Simulation summary

PET-OMat-S (machine-learned potential) run on SiC (P6₃/mmc) finished: ΔE relative to R3m = 787.7 meV per atom